At the r²SCAN+rVV10 level, a gain peak (mostly the O-H stretch of hydrogen-bonded OH bonded to Si; the higher in wavenumber of 2 such) in the infrared difference spectrum (after less before, reacting groups only, field normal to the surface, 20 cm-1 line width) of the step O-SiMe3* + ZrCp(NMe2)3 → O-Zr(C5H5)(NMe2)2* + SiMe3(NMe2) (earlier: SiMe3(NMe2) binds at O-H and loses NMe2 as HNMe2) on SiO₂(101) (α-cristobalite, 4.9 single silanols/nm²) (lateral cell size 1.6 nm²) (remark: not checked against measurements; the product may have lower forms) shows an IR intensity gain per cell, expressed as a single line of equal peak height of 17 km/mol.